Calculated properties

| formula | system | theory | remark | result |
|---|---|---|---|---|
| SiO2 on 4H-SiC(0001) and (000-1) (model 4) | C atom (bonded to 3 Si at 1.88 to 1.91 Å and 1 P at 1.89 Å; bonded to the added P; 1.3 Å into the 4H-SiC from the interface at the Si face (0001) of 4H-SiC) at a C dangling bond (backed by three C, a C on a Si site of the top layer) with P in place of the C (charge 0; 0.6 Å into the 4H-SiC from the interface at the Si face (0001) of 4H-SiC) in a stack | r2SCAN ΔSCF on HSE06 geometries | atoms' shifts narrowly missed their lab check; one small model of the interface | ΔBE (C 1s, same atom, with defect minus without) -0.30 eV |
| bare β-Si3N4(0001) | C atom (bonded to H and 2 C) of intact adsorbed Pt(MeCp)Me3, coverage 0.67 per nm² | r2SCAN ΔSCF on r2SCAN+rVV10 geometries | not checked against measurements; the surface is metastable, as it has a lower form; partly dissociated, with a bond stretched by over 18%; at best metastable, as a reacted form is lower | core-level C 1s binding-energy shift (relative to C bonded to H, 2 C and Pt in gaseous Pt(MeCp)Me3, 1.43, 1.43 and 2.33 Å from its heavy neighbours) 0.01 eV; initial-state part of the C 1s shift (relative to C bonded to H, 2 C and Pt in gaseous Pt(MeCp)Me3, 1.43, 1.43 and 2.33 Å from its heavy neighbours) 1.24 eV; final-state (screening) part of the C 1s shift (relative to C bonded to H, 2 C and Pt in gaseous Pt(MeCp)Me3, 1.43, 1.43 and 2.33 Å from its heavy neighbours) -1.23 eV |
| clean monoclinic ZrO2(-111) surface | C atom (bonded to 3 H and N; C-N 1.43 Å) of intact adsorbed Ta(NMe2)5, adsorbed at an areal density of 0.75/nm² | r2SCAN ΔSCF on r2SCAN+rVV10 geometries | not checked against measurements; partly dissociated, with a bond stretched by over 18% | ΔBE(C 1s) referenced to C with 3 H neighbors and one N neighbor in gaseous Ta(NMe2)5 0.09 eV; initial-state part of the C 1s shift (relative to C bonded to 3 H and N in gaseous Ta(NMe2)5) 1.42 eV; final-state (screening) part of the C 1s shift (relative to C bonded to 3 H and N in gaseous Ta(NMe2)5) -1.33 eV |
| hydroxylated m-HfO2(-111) slab with 2.3 singly coordinated and 2.3 bridge-bonded OH groups per nm² of surface | C atom (bonded to 3 H and C; one of 6 alike) of intact adsorbed W(NtBu)2(NMe2)2, adsorbed at an areal density of 0.57/nm² | PBEsol ΔSCF on r2SCAN+rVV10 geometries | not checked against measurements; at best metastable, as a reacted form is lower | core-level C 1s binding-energy shift (relative to C bonded to 3 H and C in gaseous W(NtBu)2(NMe2)2) 0.08 eV |
| α-cristobalite SiO2(101) surface with 4.9 single silanol groups per nm² | C atom (in C8H23HfN4; bonded to 3 H and N; C-N 1.47 Å; one of 2 alike) of the adsorbed product of the step O-Hf(NEtMe)3* + Me2NNH2 → O-Hf(NEtMe)2(NHNMe2)* + HNEtMe (earlier: Hf(NEtMe)4 binds at O-H and loses NEtMe as HNEtMe), adsorbed at an areal density of 0.61/nm² | PBEsol ΔSCF on r2SCAN+rVV10 geometries | not checked against measurements; the product may have lower forms | core-level C 1s binding-energy shift (relative to C bonded to 3 H and N in gaseous Me2NNH2, a mean over 2 such atoms) -0.20 eV |
| bare W(110) | C atom (bonded to H, 2 C and Ru, and to W of the surface) of intact adsorbed Ru(EtCp)2, coverage 0.88 per nm² | RPBE ΔSCF on r2SCAN+rVV10 geometries | not checked against measurements; partly dissociated, with a bond stretched by over 18% | EB(C 1s) + Φ(adsorbate-free surface) − EB(C 1s of C bonded to H, 2 C and Ru in gaseous Ru(EtCp)2, heavy neighbors at 1.43, 1.43 and 2.18 Å) -0.74 eV |
| clean (100) surface of copper | C atom (bonded to O and Mo, and to 2 Cu of the surface; one of 2 alike) of intact adsorbed Mo(CO)6, adsorbed at an areal density of 0.99/nm² | PBEsol ΔSCF on r2SCAN+rVV10 geometries | not checked against measurements; at best metastable, as a reacted form is lower | C 1s core-level shift (work function of the adsorbate-free surface added) with respect to C bound to O and Mo in gaseous molybdenum hexacarbonyl -3.16 eV |